Calculated properties

Crystal & Symmetry & System & Method & Remark & Result \\
\hline
V-Ir-Pt compound V2Ir3Pt3 & No. 187 & - & vdW-DF-C09 & - & DOS near E_F (about ±0.4 eV) 0.864 states/eV per atom \\
Ta-V-Ir-Co compound TaVIrCo2 & No. 65 & - & LDA & - & DOS near E_F (about ±0.4 eV) 0.946 states/eV per atom \\
MgLa2Ni4Sb3 (magnesium lanthanum nickel antimonide) & No. 115 & neutral missing antimony atom (4-fold site), 30 atoms/cell & TM & - & DOS near E_F (about ±0.4 eV) 0.733 states/eV per atom \\
ScV3Ir12 & Im-3m & - & PBEsol & - & DOS near E_F (about ±0.4 eV) 0.642 states/eV per atom; formation energy referenced to the Pm-3m phases of VIr3 and ScIr3 -19.28 meV per atom \\
La5SiTe4 & No. 87 & barium replacing lanthanum (next to 2 Si and 4 Te), substituted fraction x = 1/20 & r2SCAN & - & DOS near E_F (about ±0.4 eV) 0.525 states/eV per atom \\
Ba2AuZn3 & Fmmm & - & BEEF-vdW & - & DOS near E_F (about ±0.4 eV) 0.714 states/eV per atom \\
LaNi2In & Pmma & Pb substituting for In, 1 in 8 & HSE06 & - & DOS near E_F (about ±0.4 eV) 0.424 states/eV per atom \\
W3NbSe4Te4 & No. 156 & - & HSE06 & doubtful & DOS near E_F (about ±0.4 eV) 0.200 states/eV per atom \\
YNi6Ge6 (yttrium nickel germanide) & No. 162 & neutral missing nickel atom, 39 atoms/cell & r2SCAN & - & DOS near E_F (about ±0.4 eV) 0.505 states/eV per atom \\
HfNi2Si2 (hafnium nickel silicide) & No. 139 & lead replacing nickel, 25% Pb substitution & r2SCAN & - & DOS near E_F (about ±0.4 eV) 0.332 states/eV per atom \\
YNi4In & F-43m & - & MGGAC & - & DOS near E_F (about ±0.4 eV) 0.719 states/eV per atom \\
CoP2O7 & C2 & - & PBEsol & - & DOS near E_F (about ±0.4 eV) 0.385 states/eV per atom; degree of spin polarisation around E_F -56.82 %; largest on-site spin moment 0.619 Bohr magnetons \\
Zr-Mo-Zn compound ZrMoZn4 & No. 216 & neutral missing zinc atom, 24 atoms/cell & PBEsol & - & DOS near E_F (about ±0.4 eV) 0.704 states/eV per atom \\
Ti4Hf3C2N5 & No. 160 & oxygen replacing nitrogen (site 2 of 5), 20% O substitution & optB88-vdW & doubtful: the average over energy may be far from the value at the Fermi level itself, and can even change the other way & DOS near E_F (about ±0.4 eV) 0.365 states/eV per atom \\
Ti-Rh compound Ti2Rh & No. 139 & antimony replacing titanium, substituted fraction x = 1/18 & r2SCAN & - & DOS near E_F (about ±0.4 eV) 0.595 states/eV per atom \\
θ-Al2Cu & I4/mcm & Zr substituting for Al, 25% Zr & HSE06 & - & DOS near E_F (about ±0.4 eV) 0.367 states/eV per atom \\
Mg2La3In & C2/m & - & HISS & - & DOS near E_F (about ±0.4 eV) 0.783 states/eV per atom \\
rock-salt indium arsenide & - & hafnium replacing indium, substituted fraction x = 1/16 & HSE06 & - & DOS near E_F (about ±0.4 eV) 0.421 states/eV per atom \\
Ba2CoMoO6 (barium cobalt molybdenum oxide) & No. 225 & vanadium replacing molybdenum, substituted fraction x = 1/4 & r2SCAN & - & DOS near E_F (about ±0.4 eV) 0.275 states/eV per atom; degree of spin polarisation around E_F -99.59 %; cell spin magnetic moment 13 Bohr magnetons; largest on-site spin moment 2.810 Bohr magnetons \\
HfZr4MoN6 (hafnium zirconium molybdenum nitride) & No. 156 & carbon replacing nitrogen (site 4 of 6), substituted fraction x = 1/24 & r2SCAN & - & DOS near E_F (about ±0.4 eV) 0.396 states/eV per atom \\
Nb8FeS9 (niobium iron sulfide) & No. 1 & pair in the middle configuration & HSE06 & - & DOS near E_F (about ±0.4 eV) 0.433 states/eV per atom \\
Ta-Pd compound Ta3Pd & No. 223 & neutral carbon at an interstitial site, 32 atoms/cell & r2SCAN & - & DOS near E_F (about ±0.4 eV) 0.858 states/eV per atom \\
RbPd2F5 & Imma & neutral Pd vacancy (4-fold site), 32-atom cell & r2SCAN+SOC & - & DOS near E_F (about ±0.4 eV) 0.253 states/eV per atom \\
ordered TiSi0.75Ge0.25 & No. 10 & - & SCAN & - & DOS near E_F (about ±0.4 eV) 0.531 states/eV per atom \\
Ga6NAs4Sb & Cm & - & LDA & - & DOS near E_F (about ±0.4 eV) 0.111 states/eV per atom \\
LaZr2NiN4 (lanthanum zirconium nickel nitride) & No. 63 & zinc replacing nickel, substituted fraction x = 1/4 & optB88-vdW & - & DOS near E_F (about ±0.4 eV) 0.337 states/eV per atom \\
diiron silicide & No. 189 & - & WC & - & DOS near E_F (about ±0.4 eV) 0.749 states/eV per atom; degree of spin polarisation around E_F -54.53 %; largest on-site spin moment 2.194 Bohr magnetons \\
La-Ir-Ni compound La2Ir3Ni & No. 166 & - & vdW-DF-C09 & - & DOS near E_F (about ±0.4 eV) 0.699 states/eV per atom \\
Ba4Se2IBr & P2/m & - & r2SCAN+SOC & - & DOS near E_F (about ±0.4 eV) 0.447 states/eV per atom \\
Ti4TaGe3 (titanium tantalum germanide) & No. 140 & - & HSE06 & - & DOS near E_F (about ±0.4 eV) 0.502 states/eV per atom \\
Y3Sb (yttrium antimonide) & No. 1 & neutral hydrogen at an interstitial site, 32 atoms/cell & HSE06 & - & DOS near E_F (about ±0.4 eV) 0.906 states/eV per atom \\
Ta9Re2Si16 (tantalum rhenium silicide) & No. 1 & large pair separation & HSE06 & - & DOS near E_F (about ±0.4 eV) 0.300 states/eV per atom \\